Simulation summary

Calculations on ilmenite-type manganese metastannate with r²SCAN+rVV10 yield a computed energy gap of 0.73 eV.